First-principles data

Compound & Space group & Functional & Result \\
\hline
nickel tin antimonide Ni$_3$Sn$_5$Sb & P2/m & r²SCAN & unscreened plasma frequency 4.66 eV; RMS Fermi velocity 6.55 ×10⁵ m/s; ρ·λ 15.7 ×10⁻¹⁶ Ω m²; min. plasma freq. 3.47 eV; maximum plasma frequency 5.38 eV; figure of merit ρλ along the optimal transport axis 11.8 ×10⁻¹⁶ Ω m² \\
silver bismuth selenide AgBi$_3$Se$_5$ & C2/m & r²SCAN+rVV10 & mean net atomic charge of Ag from Bader analysis 0.39 e; mean net atomic charge of Bi from Bader analysis 1.12 e; mean net atomic charge of Se from Bader analysis -0.75 e \\
KNiPO$_4$ & Pna2$_1$ & r²SCAN+U & pressure coefficient of the band gap dE_g/dP -9.1 meV/GPa; calculated band-gap deformation potential dE_g/d ln V 0.53 eV; calculated direct band gap deformation potential ∂E$_g$,dir/∂ln V 0.46 eV; relative change in magnetic moment per unit volumetric strain, (dM/M)/(dV/V) 0.03; bulk modulus B 58.9 GPa \\
NbTeSe$_4$ & C2/c & r²SCAN+rVV10 & mean interband ε″ (800–2500 nm) 18 \\
cesium osmium chloride Cs$_2$OsCl$_6$ & I4/mmm & r²SCAN+rVV10 & net magnetization 0.00 μB per atom \\
strontium manganese oxide Sr$_4$Mn$_3$O$_{10}$ & Cmce & r²SCAN+U & formation energy from the elements -2.63 eV per atom \\
Sc2GeTe & R-3m & r²SCAN & occupation n_5s per Te atom 1.7; occupied Te 5s band center relative to the Fermi level -11.87 eV; occupation n_5p per Te atom 4.7; occupied Te 5p band center relative to the Fermi level -3.48 eV \\
Mg-Hf-Rh-Ir compound MgHfRhIr & F$\bar{4}$3m & r²SCAN & ε′(633 nm) -6.3; imaginary part of the dielectric constant at a wavelength of 633 nm 11 \\